Computed values

Task: estimate the rev-vdW-DF2 result for tetragonal Nb$_{4}$O$_{5}$ (P4$_{2}$/nmc) (remark: not checked against measurements; open d shells are described poorly without a U).
Answer: Gibbs energy of formation, harmonic approximation, 200 °C, O$_{2}$ pressure 1 bar, from solid Nb -2.046 eV per atom, Gibbs energy of formation, harmonic approximation, 300 °C, O$_{2}$ pressure 1 bar, from solid Nb -1.991 eV per atom and Gibbs energy of formation, harmonic approximation, 400 °C, O$_{2}$ pressure 1 bar, from solid Nb -1.935 eV per atom

Task: estimate the rev-vdW-DF2 result for monoclinic niobium(V) chloride (C2/m) (remark: not checked against measurements; has imaginary modes).
Answer: Gibbs energy of formation, harmonic approximation, 200 °C, Cl$_{2}$ pressure 1 bar, from solid Nb -1.119 eV per atom, Gibbs energy of formation, harmonic approximation, 300 °C, Cl$_{2}$ pressure 1 bar, from solid Nb -1.056 eV per atom and Gibbs energy of formation, harmonic approximation, 400 °C, Cl$_{2}$ pressure 1 bar, from solid Nb -0.995 eV per atom

Task: estimate the r2SCAN+rVV10//rev-vdW-DF2 result for monoclinic Al$_{9}$Rh$_{2}$ (P2$_{1}$/c) (remark: not checked against measurements).
Answer: harmonic ΔG of formation at 200 °C -0.495 eV per atom, harmonic ΔG of formation at 300 °C -0.493 eV per atom and harmonic ΔG of formation at 400 °C -0.491 eV per atom

Q: What does optB88-vdW//rev-vdW-DF2 give for arsenopyrite-type RhP2 (P21/c) (remark: not checked against measurements)?
A: The harmonic Gibbs free energy of formation at 200 °C from solid Rh and black phosphorus is -0.620 eV per atom, the harmonic Gibbs free energy of formation at 300 °C from solid Rh and black phosphorus is -0.613 eV per atom and the harmonic Gibbs free energy of formation at 400 °C from solid Rh and black phosphorus is -0.607 eV per atom.

Q: What does optB88-vdW//rev-vdW-DF2 give for orthorhombic iridium monosilicide (remark: not checked against measurements; has imaginary modes)?
A: The harmonic ΔG of formation at 200 °C is -0.613 eV per atom, the harmonic ΔG of formation at 300 °C is -0.615 eV per atom and the harmonic ΔG of formation at 400 °C is -0.617 eV per atom.

Task: estimate the RPBE//rev-vdW-DF2 result for Ta5B6 (Cmmm) (remark: not checked against measurements).
Answer: harmonic ΔG of formation at 200 °C -0.774 eV per atom, harmonic ΔG of formation at 300 °C -0.770 eV per atom and harmonic ΔG of formation at 400 °C -0.767 eV per atom

Task: estimate the rev-vdW-DF2 result for CdI2-type VI2 (P-3m1) (remark: not checked against measurements; open d shells are described poorly without a U).
Answer: Gibbs energy of formation, harmonic approximation, 200 °C, I2 pressure 1 bar, from solid V -0.445 eV per atom, Gibbs energy of formation, harmonic approximation, 300 °C, I2 pressure 1 bar, from solid V -0.391 eV per atom and Gibbs energy of formation, harmonic approximation, 400 °C, I2 pressure 1 bar, from solid V -0.337 eV per atom

Task: estimate the rev-vdW-DF2 result for HfF4 (C2/c) (remark: not checked against measurements; has imaginary modes).
Answer: Gibbs energy of formation, harmonic approximation, 200 °C, F$_{2}$ pressure 1 bar, from solid Hf -3.507 eV per atom, Gibbs energy of formation, harmonic approximation, 300 °C, F$_{2}$ pressure 1 bar, from solid Hf -3.441 eV per atom and Gibbs energy of formation, harmonic approximation, 400 °C, F$_{2}$ pressure 1 bar, from solid Hf -3.376 eV per atom

Task: estimate the r2SCAN+rVV10//rev-vdW-DF2 result for hexagonal titanium diboride (remark: not checked against measurements).
Answer: harmonic ΔG of formation at 200 °C -1.119 eV per atom, harmonic ΔG of formation at 300 °C -1.114 eV per atom and harmonic ΔG of formation at 400 °C -1.109 eV per atom

Task: estimate the optB88-vdW//rev-vdW-DF2 result for orthorhombic Al$_{3}$Pd$_{5}$ (Pbam) (remark: not checked against measurements; counts from a falsely ferromagnetic state of an element).
Answer: harmonic ΔG of formation at 200 °C -0.839 eV per atom, harmonic ΔG of formation at 300 °C -0.839 eV per atom and harmonic ΔG of formation at 400 °C -0.838 eV per atom

Q: What does RPBE//rev-vdW-DF2 give for CsCl-type RuSi (Pm-3m) (remark: not checked against measurements)?
A: The harmonic ΔG of formation at 200 °C is -0.610 eV per atom, the harmonic ΔG of formation at 300 °C is -0.611 eV per atom and the harmonic ΔG of formation at 400 °C is -0.612 eV per atom.

Q: What does rev-vdW-DF2 give for β-platinum diiodide (remark: not checked against measurements)?
A: The Gibbs energy of formation, harmonic approximation, 200 °C, I2 pressure 1 bar, from solid Pt is -0.107 eV per atom, the Gibbs energy of formation, harmonic approximation, 300 °C, I2 pressure 1 bar, from solid Pt is -0.054 eV per atom and the Gibbs energy of formation, harmonic approximation, 400 °C, I2 pressure 1 bar, from solid Pt is -0.002 eV per atom.

Q: What does rev-vdW-DF2 give for fluorite-type platinum dialuminide (remark: not checked against measurements)?
A: The harmonic ΔG of formation at 200 °C is -0.880 eV per atom, the harmonic ΔG of formation at 300 °C is -0.876 eV per atom and the harmonic ΔG of formation at 400 °C is -0.872 eV per atom.

Q: What does optB88-vdW//rev-vdW-DF2 give for cubic MoZn$_{6}$ (Fm$\bar{3}$m) (remark: not checked against measurements)?
A: The harmonic ΔG of formation at 200 °C is -0.025 eV per atom, the harmonic ΔG of formation at 300 °C is -0.021 eV per atom and the harmonic ΔG of formation at 400 °C is -0.016 eV per atom.

Task: estimate the r2SCAN+rVV10//rev-vdW-DF2 result for β-molybdenum diboride (remark: not checked against measurements).
Answer: harmonic ΔG of formation at 200 °C -0.463 eV per atom, harmonic ΔG of formation at 300 °C -0.463 eV per atom and harmonic ΔG of formation at 400 °C -0.463 eV per atom

Q: What does RPBE//rev-vdW-DF2 give for delta-vanadium mononitride (remark: not checked against measurements; has imaginary modes)?
A: The Gibbs energy of formation, harmonic approximation, 200 °C, N$_{2}$ pressure 1 bar, from solid V is -0.614 eV per atom, the Gibbs energy of formation, harmonic approximation, 300 °C, N$_{2}$ pressure 1 bar, from solid V is -0.578 eV per atom and the Gibbs energy of formation, harmonic approximation, 400 °C, N$_{2}$ pressure 1 bar, from solid V is -0.543 eV per atom.

Q: What does RPBE//rev-vdW-DF2 give for trigonal molybdenum(IV) chloride (P$\bar{3}$1m) (remark: not checked against measurements; has imaginary modes; open d shells are described poorly without a U)?
A: The Gibbs energy of formation, harmonic approximation, 200 °C, Cl$_{2}$ pressure 1 bar, from solid Mo is -0.386 eV per atom, the Gibbs energy of formation, harmonic approximation, 300 °C, Cl$_{2}$ pressure 1 bar, from solid Mo is -0.322 eV per atom and the Gibbs energy of formation, harmonic approximation, 400 °C, Cl$_{2}$ pressure 1 bar, from solid Mo is -0.259 eV per atom.

Task: estimate the optB88-vdW//rev-vdW-DF2 result for MoI2 (Cmce) (remark: not checked against measurements).
Answer: Gibbs energy of formation, harmonic approximation, 200 °C, I2 pressure 1 bar, from solid Mo -0.391 eV per atom, Gibbs energy of formation, harmonic approximation, 300 °C, I2 pressure 1 bar, from solid Mo -0.337 eV per atom and Gibbs energy of formation, harmonic approximation, 400 °C, I2 pressure 1 bar, from solid Mo -0.283 eV per atom

Task: estimate the optB88-vdW//rev-vdW-DF2 result for Pt7Zn12 (Pbam) (remark: not checked against measurements).
Answer: harmonic ΔG of formation at 200 °C -0.471 eV per atom, harmonic ΔG of formation at 300 °C -0.469 eV per atom and harmonic ΔG of formation at 400 °C -0.466 eV per atom

Q: What does rev-vdW-DF2 give for α-molybdenum dichloride (remark: not checked against measurements)?
A: The Gibbs energy of formation, harmonic approximation, 200 °C, Cl$_{2}$ pressure 1 bar, from solid Mo is -0.796 eV per atom, the Gibbs energy of formation, harmonic approximation, 300 °C, Cl$_{2}$ pressure 1 bar, from solid Mo is -0.741 eV per atom and the Gibbs energy of formation, harmonic approximation, 400 °C, Cl$_{2}$ pressure 1 bar, from solid Mo is -0.687 eV per atom.

Task: estimate the rev-vdW-DF2 result for alpha-vanadia (remark: not checked against measurements; has imaginary modes).
Answer: Gibbs energy of formation, harmonic approximation, 200 °C, O$_{2}$ pressure 1 bar, from solid V -2.067 eV per atom, Gibbs energy of formation, harmonic approximation, 300 °C, O$_{2}$ pressure 1 bar, from solid V -2.003 eV per atom and Gibbs energy of formation, harmonic approximation, 400 °C, O$_{2}$ pressure 1 bar, from solid V -1.939 eV per atom

Q: What does optB88-vdW//rev-vdW-DF2 give for tetragonal dicobalt boride (I4/mcm) (remark: not checked against measurements)?
A: The harmonic ΔG of formation at 200 °C is -0.216 eV per atom, the harmonic ΔG of formation at 300 °C is -0.219 eV per atom and the harmonic ΔG of formation at 400 °C is -0.221 eV per atom.

Q: What does optB88-vdW//rev-vdW-DF2 give for α-aluminum trifluoride (R$\bar{3}$c) (remark: not checked against measurements)?
A: The Gibbs energy of formation, harmonic approximation, 200 °C, F$_{2}$ pressure 1 bar, from solid Al is -3.445 eV per atom, the Gibbs energy of formation, harmonic approximation, 300 °C, F$_{2}$ pressure 1 bar, from solid Al is -3.379 eV per atom and the Gibbs energy of formation, harmonic approximation, 400 °C, F$_{2}$ pressure 1 bar, from solid Al is -3.313 eV per atom.

Task: estimate the optB88-vdW//rev-vdW-DF2 result for tetragonal tungsten(VI) oxytetrachloride (I4) (remark: not checked against measurements; has imaginary modes).
Answer: Gibbs free energy of formation at 200 °C in the harmonic approximation, from solid W, O$_{2}$ gas at 1 bar and Cl$_{2}$ gas at 1 bar -1.114 eV per atom, Gibbs free energy of formation at 300 °C in the harmonic approximation, from solid W, O$_{2}$ gas at 1 bar and Cl$_{2}$ gas at 1 bar -1.049 eV per atom and Gibbs free energy of formation at 400 °C in the harmonic approximation, from solid W, O$_{2}$ gas at 1 bar and Cl$_{2}$ gas at 1 bar -0.985 eV per atom